Simulation summary

wurtzite AlN (P63mc), Zr on Al's site next to a vacancy of Al, charge 0, spin 1, about Cs symmetry, nucleus: Al with 4 N at 1.87 to 1.89 Å, 1.89 Å from the atom with the most spin, mean of 2 alike; hybrid DFT (HSE06) (remark: the isotropic part lacks core polarization); isotropic ²⁷Al hyperfine coupling a: -12.9 MHz; axial ²⁷Al hyperfine coupling b (A∥ = a + 2b): 0.65 MHz
alpha-Al2O3 (R-3c), Cl on O's site next to Ge on Al's site, charge -1, spin 1/2, about C1 symmetry, nucleus: Al with 6 O at 1.87 to 2.06 Å, 2.82 Å from the atom with the most spin; PBEsol on HSE06 geometries (remark: the isotropic part lacks core polarization); isotropic ²⁷Al hyperfine coupling a: 70.3 MHz; axial ²⁷Al hyperfine coupling b (A∥ = a + 2b): 5.62 MHz